DFT results

Compound, Case, Theory, Remark, Result
"SiGe:P (F-43m, [P] = 1.5×10²¹ cm⁻³, 6.25% of the Ge sublattice)", "ordered alloy supercell, periodic charge-neutral doping, pristine r2SCAN lattice constants, SOC not included", r2SCAN, not checked against measurements, Ω_cell × rms electron–dopant matrix element Mkk′ for k and k′ 1.13 Å⁻¹ apart at 0.07 eV from the band edge 13 eV Å³
GaN (P63mc) at a doping level of 1.2×10²¹ cm⁻³ (2.78% substitution of Ga by Sn), "neutral dopants arranged periodically, fixed undoped r2SCAN cell, without spin-orbit interaction", r2SCAN, not checked against measurements, Ω_cell × rms electron–dopant matrix element Mkk′ for k and k′ 0.61 Å⁻¹ apart at 1.21 eV from the band edge 140 eV Å³
InGaZnO4 (R3m) with Hf on 6.25% of the In sites (7.7×10²⁰ cm⁻³), "crystal with Ga and Zn in separate layers, periodic array of neutral dopants, at the undoped r2SCAN lattice, site symmetry 3m, no spin-orbit coupling", r2SCAN, "not checked against measurements; another form is close in energy, and other methods may prefer it", Ω_cell × rms electron–dopant matrix element Mkk′ for k and k′ 0.60 Å⁻¹ apart at 1.09 eV from the band edge 38 eV Å³
"In2O3 (cubic, Ia-3) with a substitutional Lu content of 9.5×10²⁰/cm³ (3.12% of In lattice sites)", "neutral dopant in a periodic supercell, site coordinated by 6 O, undoped r2SCAN lattice parameters, site symmetry 2, without SOC", HSE06 on r2SCAN geometries, "not checked against measurements; another form is close in energy, and other methods may prefer it", Ω_cell × rms electron–dopant matrix element Mkk′ for k and k′ 0.62 Å⁻¹ apart at 1.21 eV from the band edge 47 eV Å³
GaN (P63mc) with O on 1.39% of the N sites (6.1×10²⁰ cm⁻³), "periodic array of neutral dopants, at the undoped r2SCAN lattice, no spin-orbit coupling", LAK on r2SCAN geometries, not checked against measurements, Ω_cell × rms electron–dopant matrix element Mkk′ for k and k′ 0.40 Å⁻¹ apart at 0.65 eV from the band edge 160 eV Å³
monoclinic β-Ga2O3 (C2/m) with 8.33% of the Ga atoms replaced by Sc (3.2×10²¹ cm⁻³), "neutral dopants periodically arranged on sites with 6-fold oxygen coordination, undoped lattice constants from r2SCAN, SOC omitted", r2SCAN, not checked against measurements, Ω_cell × rms electron–dopant matrix element Mkk′ for k and k′ 0.87 Å⁻¹ apart at 1.74 eV from the band edge 24 eV Å³
"Sc-doped InGaZnO4 (R3m, 6.25% of In sites, 7.7×10²⁰ cm⁻³)", "ordered uncharged dopants in a crystal with separate gallium and zinc layers, r2SCAN-optimized lattice of the undoped material, spin-orbit effects ignored", r2SCAN, not checked against measurements, Ω_cell × rms electron–dopant matrix element Mkk′ for k and k′ 0.60 Å⁻¹ apart at 1.09 eV from the band edge 54 eV Å³
"InGaZnO4:Y (R3m, 25% substitution on the Ga site, [Y] = 3.1×10²¹ cm⁻³)", "ordered uncharged dopants in a crystal with separate gallium and zinc layers, r2SCAN-optimized lattice of the undoped material, spin-orbit effects ignored", HSE06 on r2SCAN geometries, not checked against measurements, Ω_cell × rms electron–dopant matrix element Mkk′ for k and k′ 1.12 Å⁻¹ apart at 2.69 eV from the band edge 80 eV Å³
"P-doped SiGe (F-43m, 7.3×10²⁰ cm⁻³, 3.12% of Si sites substituted)", "ordered alloy supercell, periodic charge-neutral doping, pristine r2SCAN lattice constants, SOC not included", HSE06 on r2SCAN geometries, not checked against measurements, Ω_cell × rms electron–dopant matrix element Mkk′ for k and k′ 0.57 Å⁻¹ apart at 0.04 eV from the band edge 2 eV Å³
"In2O3 (cubic, Ia-3) with a substitutional Al content of 9.5×10²⁰/cm³ (3.12% of In lattice sites)", "neutral dopant in a periodic supercell, site coordinated by 6 O, undoped r2SCAN lattice parameters, site symmetry -3, without SOC", HSE06 on r2SCAN geometries, "not checked against measurements; another form is close in energy, and other methods may prefer it", Ω_cell × rms electron–dopant matrix element Mkk′ for k and k′ 0.62 Å⁻¹ apart at 1.21 eV from the band edge 25 eV Å³
"Te-doped InP (F-43m, 3.1×10²⁰ cm⁻³, 1.56% of P sites substituted)", "periodically arranged neutral impurities, cell dimensions from r2SCAN+rVV10 for the undoped crystal, no spin-orbit interaction", TASK on r2SCAN geometries, not checked against measurements, Ω_cell × rms electron–dopant matrix element Mkk′ for k and k′ 0.93 Å⁻¹ apart at 0.88 eV from the band edge 46 eV Å³
Ge (Fd-3m) with C on 1.85% of the Ge sites (8.1×10²⁰ cm⁻³), "periodic array of neutral dopants, at the undoped r2SCAN lattice, no spin-orbit coupling, conduction band edge taken at L", TASK on r2SCAN geometries, not checked against measurements; the doped cell is a semimetal, Ω_cell × rms electron–dopant matrix element Mkk′ for k and k′ 0.64 Å⁻¹ apart at 0.25 eV from the band edge 110 eV Å³
GaN (P63mc) at a doping level of 1.2×10²¹ cm⁻³ (2.78% substitution of N by S), "neutral dopants arranged periodically, fixed undoped r2SCAN cell, without spin-orbit interaction", LAK on r2SCAN geometries, not checked against measurements, Ω_cell × rms electron–dopant matrix element Mkk′ for k and k′ 0.61 Å⁻¹ apart at 1.21 eV from the band edge 39 eV Å³
"1.0×10²¹ cm⁻³ Ge-doped SiC (polytype 4H, P63mc, C-site dopant fraction 2.08%)", "r2SCAN cell dimensions of the dopant-free crystal, periodic neutral dopants, k site 4-fold coordinated by Si, local point group 3m, spin-orbit effects excluded", TASK on r2SCAN geometries, "not checked against measurements; another form is close in energy, and other methods may prefer it", Ω_cell × rms electron–dopant matrix element Mkk′ for k and k′ 1.18 Å⁻¹ apart at 0.00 eV from the band edge 44 eV Å³
"SiGe:Bi (F-43m, [Bi] = 1.5×10²¹ cm⁻³, 6.25% of the Ge sublattice)", "ordered alloy supercell, periodic charge-neutral doping, pristine r2SCAN lattice constants, SOC not included", TASK on r2SCAN geometries, not checked against measurements, Ω_cell × rms electron–dopant matrix element Mkk′ for k and k′ 1.13 Å⁻¹ apart at 0.07 eV from the band edge 140 eV Å³
"hexagonal MoS2 (2H, P63/mmc) with 12.5% Re occupancy of the Mo site (2.3×10²¹ Re atoms/cm³)", "periodically doped bulk layered solid, neutral dopants, cell held at the pristine r2SCAN+rVV10 size and shape, no spin-orbit interaction", r2SCAN on r2SCAN+rVV10 geometries, not checked against measurements, Ω_cell × rms electron–dopant matrix element Mkk′ for k and k′ 1.14 Å⁻¹ apart at 0.02 eV from the band edge 17 eV Å³
monoclinic β-Ga2O3 (C2/m) with 8.33% of the Ga atoms replaced by B (3.2×10²¹ cm⁻³), "neutral dopants periodically arranged on sites with 4-fold oxygen coordination, undoped lattice constants from r2SCAN, SOC omitted", LAK on r2SCAN geometries, not checked against measurements, Ω_cell × rms electron–dopant matrix element Mkk′ for k and k′ 0.87 Å⁻¹ apart at 1.74 eV from the band edge 57 eV Å³
"InGaZnO4:Al (R3m, 25% substitution on the Zn site, [Al] = 3.1×10²¹ cm⁻³)", "ordered uncharged dopants in a crystal with separate gallium and zinc layers, r2SCAN-optimized lattice of the undoped material, spin-orbit effects ignored", TASK on r2SCAN geometries, not checked against measurements, Ω_cell × rms electron–dopant matrix element Mkk′ for k and k′ 1.12 Å⁻¹ apart at 2.69 eV from the band edge 7 eV Å³
"Ge-doped SnO2 (P42/mnm, 4.17% of Sn sites substituted, 1.1×10²¹ cm⁻³)", "neutral dopants arranged periodically, fixed undoped r2SCAN cell, without spin-orbit interaction", TASK on r2SCAN geometries, not checked against measurements, Ω_cell × rms electron–dopant matrix element Mkk′ for k and k′ 0.65 Å⁻¹ apart at 1.50 eV from the band edge 3 eV Å³
"Ge-doped Si (Fd-3m, 7.7×10²⁰ cm⁻³, 1.56 at.% substitutional Ge)", "neutral dopants arranged periodically, fixed undoped r2SCAN cell, without spin-orbit interaction", LAK on r2SCAN geometries, not checked against measurements, Ω_cell × rms electron–dopant matrix element Mkk′ for k and k′ 0.58 Å⁻¹ apart at 0.04 eV from the band edge 12 eV Å³
"Si-doped Ge (Fd-3m, 2.0×10²⁰ cm⁻³, 0.463 at.% substitutional Si)", "neutral dopants in a periodic supercell, undoped r2SCAN lattice parameters, without SOC, CBM taken at L", r2SCAN, not checked against measurements, Ω_cell × rms electron–dopant matrix element Mkk′ for k and k′ 1.11 Å⁻¹ apart at 0.03 eV from the band edge 19 eV Å³
"H-doped β-Ga2O3 (C2/m, 1.11% of O sites substituted, 6.3×10²⁰ cm⁻³)", "ordered neutral dopants, 3 Ga neighbors (1 tetrahedral), undoped-host lattice (r2SCAN), site sym. m, w/o SOC", r2SCAN, "not checked against measurements; another form is close in energy, and other methods may prefer it", Ω_cell × rms electron–dopant matrix element Mkk′ for k and k′ 0.56 Å⁻¹ apart at 0.92 eV from the band edge 160 eV Å³
"Pb-doped SiGe (F-43m, 7.3×10²⁰ cm⁻³, 3.12% of Si sites substituted)", "ordered alloy supercell, periodic charge-neutral doping, pristine r2SCAN lattice constants, SOC not included", HSE06 on r2SCAN geometries, not checked against measurements, Ω_cell × rms electron–dopant matrix element Mkk′ for k and k′ 0.57 Å⁻¹ apart at 0.04 eV from the band edge 38 eV Å³
"Sn-doped InGaZnO4 (R3m, 6.25% of Ga sites, 7.7×10²⁰ cm⁻³)", "ordered uncharged dopants in a crystal with separate gallium and zinc layers, r2SCAN-optimized lattice of the undoped material, spin-orbit effects ignored", r2SCAN, not checked against measurements, Ω_cell × rms electron–dopant matrix element Mkk′ for k and k′ 0.60 Å⁻¹ apart at 1.09 eV from the band edge 140 eV Å³